Q: What does DFT-r2SCAN give for IrNi2GaB (No. 123)?
A: The density of states within about 0.2 eV of the Fermi level is 0.504 states/eV per atom.

Q: What does rev-vdW-DF2 give for AgTaCl6 (R-3) (at 1 GPa)?
A: The lowest optical phonon at the zone centre (negative if imaginary) is 48.01 cm⁻¹.

Q: What does PBEsol+DMFT give for ScRhNiIn (No. 44)?
A: The largest lasting moment of a d shell in the paramagnet is 0.121 μB, the largest instantaneous moment of a d shell is 1.155 μB and the mass enhancement of the quasiparticles is 1.230.

Task: estimate the DFT-r2SCAN result for Cd3Zn5O8 (P3m1) (remark: without LO-TO splitting).
Answer: highest zone-center phonon frequency 581 cm⁻¹